Computed values

We ran r²SCAN on Cs3 F10 Rb1 Sb2 in Amm2 and found that its E_form is -2.84 eV per atom.
We ran DFT-LDA on MgRh3B in Pm-3m (remark: without LO-TO splitting) and found that its highest phonon wavenumber at q = 0 (without LO–TO splitting) is 630 1/cm.
We ran SevenNet-0 (machine-learned potential) on InGa3NAs3 in Pm (+2% biaxial strain in the (010) plane) and found that its mean atomic volume is 22.3 Å³/atom.
When PbCoCu2O4 in P4/mmm is calculated with optB86b-vdW, the magnetic moment is 0.21 μB per atom.
When K1 Na1 O2 Tl2 in Cm is calculated with EV93, the hole effective mass (harmonic mean over directions) is 1.592 m₀.
We ran r²SCAN on Ir2Ni in P-3m1 (+1% uniaxial strain along [11-20]) and found that its calculated electronic band gap is 0.00 eV.
When Ge3 Se1 Sn2 Te4 in R3m (biaxially strained by -2.4% in the (11-20) plane) is calculated with rev-vdW-DF2, the E_strain is 8.494 meV atom⁻¹ and the ⟨σ∥⟩ (tension positive) is -2.026 GPa.
When NiAs-type TiS (-3.6% axial strain in the [1-100] direction) is calculated with r²SCAN, the calculated electronic band gap is 0.00 eV.
When Ge1 O16 Sn3 Zn8 in Cm is calculated with MACE-MPA-0 (machine-learned potential), the B0 is 140 GPa.
When C6H4ClNO2 in P1 is calculated with r²SCAN+D3(BJ), the calculated electronic band gap is 3.46 eV.
When 2H-MoTe2 in P63/mmc (+4.5% shear strain between [1-100] and [0001]) is calculated with DFT-LDA, the E_strain is 3.829 meV atom⁻¹ and the shear stress σs is 1.066 GPa.
When Ba1 Ca1 Sb1 in P4/nmm is calculated with HSE12s (remark: doubtful: the average over energy may be far from the value at the Fermi level itself, and can even change the other way), the density of electronic states g(E) within roughly 0.4 eV on either side of the Fermi level is 1.084 states/eV per atom.
We ran WC on Au1 Mg1 Zn1 Zr1 in F-43m (remark: without LO-TO splitting) and found that its highest phonon wavenumber at q = 0 (without LO–TO splitting) is 277 1/cm.
When scheelite-type BaWO4 (biaxially strained by -3% in the (001) plane) is calculated with r²SCAN, the static dielectric constant ε0 is 9.1. Experiment gives unstrained BaWO4 (I41/a) a static permittivity of 8.2 (ceramic, microwave frequency, sintered).
When Ir6SiGe in I-42m is calculated with HSE, the longitudinal wave velocity of the polycrystalline aggregate is 5.254 km/s, the vt (polycrystal) is 2.730 km/s and the ΘD (elastic) is 379.2 K.
When B2S3 in Cmc21 (+1% uniaxial strain along [100], other dimensions held) is calculated with r²SCAN+D3(BJ), the calculated electronic band gap is 2.39 eV. As measured, unstrained B2S3 (phase not stated) has a band gap of 3.7 eV.
When C2 N2 Nb3 V1 in Pmm2 is calculated with GGA-PBEsol, the lowest optical-branch frequency at the BZ center (negative for an imaginary mode) is 140.6 1/cm.
When Ag3Hg2In3Te8 in P-4 is calculated with GGA-PBEsol, the mean atomic volume is 33.4 Å³/atom.
We ran HSE on As1 N2 P1 Ta4 in P-6m2 and found that its density of electronic states g(E) within roughly 0.2 eV on either side of the Fermi level is 0.384 states/eV per atom.
When Hg1 Te5 Zn4 in R3m (+3% axial strain in the [1-100] direction) is calculated with GGA-PBEsol, the mean atomic volume is 29.5 Å³/atom.
We ran GGA-PBEsol on Au4AgIn in C2/m (+1.6% uniaxial strain along [001]) (remark: without LO-TO splitting) and found that its highest phonon wavenumber at q = 0 (without LO–TO splitting) is 157 1/cm.
We ran HSE on delafossite CuInO2 (sheared by +2.4% between the [11-20] and [1-100] axes) and found that its calculated lowest direct band-gap energy E_dir is 2.634 eV, its E_strain is 1.400 meV atom⁻¹ and its shear stress σs is 1.363 GPa.
We ran PET-OMat-S (machine-learned potential) on Sn4As7N in R3 (remark: doubtful: the cell is unstable against strain in DFT) and found that its C11 is 66.52 GPa, its C12 is 41.70 GPa, its C13 is 29.73 GPa, its C33 is 83.91 GPa and its C44 is 1.53 GPa.
When Cu1 O2 Y1 in C2/m is calculated with HSE, the calculated electronic band gap is 3.91 eV. Measurements on Cu1 O2 Y1 (phase not stated) find an optical gap of 3.5 eV.